HfPtCo2Ni2 (Imm2), 3 + 3 superlattice; GGA-PBEsol; average distance from Co to its 6 nearest neighbors: 2.358 Å